r2SCAN+rVV10 gives polar orthorhombic (Pca21) Hf0.5Zr0.5O2 with Ag on 6.25% of the cation sites and compensating vacancies on 4.69% of the O sites (stress-free, one quasi-random Hf15Zr15Ag2O61 cell) a volume per cation of 33.67 Å^3 and a mean polar shift of the anions from ideal fluorite positions of 0.226 Å.

PBEsol at r2SCAN's lattice predicts that N on As's site next to Te on As's site in zinc-blende GaAs (F-43m) (charge +1, Cs symmetry) has a ⟨d(N–Ga)⟩ (defect N, 4 neighbors, 64-site cell, 1 k-point) of 2.065 Å.

r²SCAN gives the nearest metal to an H on metal at an O vacancy holding one H (charge -1; with two electrons trapped on metals) in amorphous oxide with a metal composition of In:Ga:Zn = 3:1:1 (remark: such values missed their lab check; a learned potential made the glass; most sites may ionize in a larger cell; some sites aren't minima in HSE06; some sites include a lasting rearrangement of the glass; most sites are probably less stable than at charge +1) a magnitude of the ⁶⁷Zn quadrupole coupling constant C_Q, averaged over 14 sites where the metal is Zn of 18.3 MHz, a ⁶⁷Zn C_Q magnitude (min of 14 Zn sites) of 5.9 MHz, a 14-site maximum of the magnitude of C_Q = eQV_zz/h for Zn-67 where the atom in question is Zn of 27.4 MHz, a site-to-site variation in the absolute ⁶⁷Zn quadrupole coupling constant C_Q (1σ, 14 zinc sites) of 6.0 MHz, a size of the quadrupole coupling C_Q of ⁶⁷Zn, mean over the 9 sites where it's bonded to 3 O and 1 H of 17.2 MHz and a size of the quadrupole coupling C_Q of ⁶⁷Zn, mean over the 4 sites where it's bonded to 4 O and 1 H of 23.2 MHz.

HSE06 on r2SCAN geometries gives a Zn atom (bonded to 4 O; 3.83 Å from the defect) at an O vacancy (charge +2; the missing O was bonded to 4 Zn; nearest metals Zn at 2.3 Å, Zn at 2.4 Å, Zn at 2.6 Å, Zn at 3.3 Å and Zn at 3.4 Å) in amorphous GaZnO_x (Ga/Zn = 1/5) (remark: such values missed their lab check; a learned potential made the glass) an electric quadrupole interaction constant C_Q(⁶⁷Zn) of -17.2 MHz.

HSE06 on r2SCAN geometries predicts that nickel interstitial in amorphous GeSe (charge 0, mean over cells) (remark: not checked against measurements; a learned potential made the glass) has an effective migration barrier over 10 Å, measured from the lowest site of 1.33 eV.

r2SCAN+rVV10//rev-vdW-DF2 predicts that BF2 adsorbed on Rh(100) (remark: the same calculation in rev-vdW-DF2 missed its lab check) has a formation energy relative to HF(g), BH₃(g) and H₂(g) of -3.94 eV.

RPBE on r2SCAN geometries gives Ni diffusion via vacancies in ZrC (No. 225) (on Zr's site, paired with a vacancy of Zr, rich limits set by the pure elements or spontaneous vacancies, ignoring other compounds) (remark: the same calculation in r2SCAN missed its lab check; a lower path may be missing; diffusion in real samples may be far faster) a diffusion activation energy at the equilibrium vacancy concentration under Zr-rich conditions of 8.37 eV and a diffusion activation energy at the equilibrium vacancy concentration under C-rich conditions of 7.50 eV.

r²SCAN gives Na diffusion via vacancies in Al (No. 225) (on Al's site, paired with a vacancy of Al) a magnetic moment of Na in the lowest-energy state of 0 Bohr magnetons, a defect relaxation volume in the ground state of 6.5 Å^3 and a minimum Na-Al distance in the ground state of 2.83 Å.

r2SCAN+rVV10//rev-vdW-DF2 gives Si₃H₈* → SiH₃SiHSiH₃* + H* on Si-terminated C54-TiSi₂(111) with 8.8 Br/nm² preadsorbed (1.36 nm² cell) (remark: the same calculation in rev-vdW-DF2 missed its lab check on clean surfaces' barriers; the surface itself rearranges; the layer rearranges into a lower form than its reference; it may split as it lands; the layer has a lower arrangement that the search missed; counts from the reactant's rearranged layer; the top may be too high, as its layer is in a higher form than the reactant's; the search may have missed a lower arrangement of the layer; may include a further rebuilding of the surface; the layer is metastable) an Ea from the adsorbed reactant of 2.20 eV.

PBEsol on rescaled r2SCAN geometries gives one I atom captured by the Si monovacancy in RhSi (No. 62) (remark: not checked against measurements; the lowest interstitial has a host atom off its site, which may take a high barrier to reach; the small cell strains the interstitial, raising its energy) a base-10 logarithm of the number of vacancies per host atom needed to bind half of the iodine atoms at 100 °C of -74.8, a base-10 logarithm of the number of vacancies per host atom needed to bind half of the iodine atoms at 400 °C of -41.3 and a base-10 logarithm of the number of vacancies per host atom needed to bind half of the iodine atoms at 800 °C of -25.8.

PBEsol on r2SCAN geometries predicts that a lattice P atom given an initial recoil energy in InP (No. 216) (bonded to 4 In, 144-atom cell at 0 K, kicked along [-0.2 -1 -0.57], 29° from pointing at a bonded neighbour, on a line that passes 1.2 Å from the In atom 2.2 Å ahead, one trajectory after a recoil of 14.3 eV) (remark: not checked against measurements) has a stored energy E_stored of the displacement damage after structural relaxation of 4.60 eV.

PBEsol ΔSCF on r2SCAN+rVV10 geometries predicts that a surface O atom (bonded to 3 Mo, and to Ti of the adsorbate; 0.1 Å above the adsorbate-free surface's top heavy atom; one of 2 alike) beside reacted Ti(OiPr)4 (split into C9H21O3Ti (on Mo and O) and C3H7O (on Mo)) on p(2×1)-O/Mo(110) (0.5 ML, threefold hollow) (coverage 0.55 per nm²) (remark: its lab check passed, but had no case like this; other products may be lower) has an O 1s BE (vs. EF, one-point calibration to experiment) of 530.83 eV.